Calculated properties

At the rev-vdW-DF2 level, tetragonal CsO2 shows a unit-cell parameter a of 4.353 Å and a c of 7.251 Å. Experimentally, CsO2 (I4/mmm) has a = 6.29 Å (CaC2 type, larger face-centred tetragonal cell).

At the DFT (r2SCAN) level, Cr1 P4 in C2/c, monoclinic shows an E_form of -0.3 eV/atom.